First-principles data

formula, space group, case, functional, remark, mean phonon-defect scattering rate from the force-constant change alone (1.5 THz) [ns⁻¹]
indium gallium zinc oxide (ZnInGaO4), #160, "Na dopant on a Ga site, modeled as ordered, q = -2 defects at 1E20/cm³, no phonon scattering by electrons or holes", PBEsol (partly with r²SCAN force constants) + T-matrix and Boltzmann transport, "the same calculation in r2SCAN missed its lab check on dopants that give free carriers; the defect's scattering is probably a little low; the real, disordered material conducts heat much less well", 2.8